First-principles data

the gas-phase dissociative electron attachment e⁻ + Pb(OH)2 → Pb(OH)⁻ + OH was studied in CCSD(T)//ωB97X-D3(BJ) (remark: not checked against measurements), where its 0 K thermochemical threshold energy equals 2.65 eV. Within r2SCAN-D4//ωB97X-D3(BJ), the gas-phase dissociative ionization e⁻ + MnCp → Mn⁺ + Cp + 2 e⁻ (remark: not checked against measurements) is found to have a 0 K thermochemical threshold energy of 9.83 eV. electron-impact cracking of TaHF3 gas to TaF3⁺ + H + 2e⁻ was studied in r2SCAN-D4//ωB97X-D3(BJ) (remark: not checked against measurements), where its 0 K thermochemical threshold energy equals 10.73 eV. the gas-phase dissociative ionization e⁻ + Ge(vinyl)4 → Ge(vinyl)3⁺ + C2H3 + 2 e⁻ was studied in ωB97M-V//ωB97X-D3(BJ) (remark: not checked against measurements), where its 0 K thermochemical threshold energy equals 9.74 eV. the gas-phase electron-impact dissociative ionization NbCl5(CO) + e⁻ → CO⁺ + NbCl5 + 2e⁻ was studied in r2SCAN-D4//ωB97X-D3(BJ) (remark: not checked against measurements), where its 0 K thermochemical threshold energy equals 14.21 eV. the gas-phase dissociative electron attachment e⁻ + TiCp(NH2)3 → TiCp(NH2)2⁻ + NH2 was studied in r2SCAN-D4//ωB97X-D3(BJ) (remark: not checked against measurements), where its 0 K thermochemical threshold energy equals 3.24 eV. the gas-phase ion-pair formation e⁻ + NiCl2(NCMe) → NiCl(NCMe)⁺ + Cl⁻ + e⁻ (NCMe: acetonitrile) was studied in PBE0-D3(BJ)//ωB97X-D3(BJ) (remark: not checked against measurements), where its 0 K thermochemical threshold energy equals 7.10 eV. the gas-phase dissociative electron attachment e⁻ + SnMeBr → SnBr + CH3⁻ was studied in PBE0-D3(BJ)//ωB97X-D3(BJ) (remark: not checked against measurements), where its 0 K thermochemical threshold energy equals 2.36 eV. Within CCSD(T)//ωB97X-D3(BJ), the dissociative attachment process e + RuS3 → S⁻ + RuS2 in the gas phase (remark: not checked against measurements; some of this molecule's thresholds have a large triples correction; a ground state's spin is unsure) is found to have a 0 K thermochemical threshold energy of 2.06 eV. Within CCSD(T)//ωB97X-D3(BJ), the reaction Si(NH2)(g) + e⁻ → Si(g) + NH2⁺(g) + 2e⁻ (remark: not checked against measurements) is found to have a 0 K thermochemical threshold energy of 15.47 eV. Within PBE0-D3(BJ)//ωB97X-D3(BJ), the gas-phase dissociative electron attachment e⁻ + Se(OH)(OEt) → Se(OEt) + OH⁻ (remark: not checked against measurements) is found to have a 0 K thermochemical threshold energy of 1.21 eV. the dissociative attachment process e + AuCl(C2H4) → Cl⁻ + Au(C2H4) in the gas phase was studied in CCSD(T)//ωB97X-D3(BJ) (remark: not checked against measurements), where its 0 K thermochemical threshold energy equals 0.92 eV.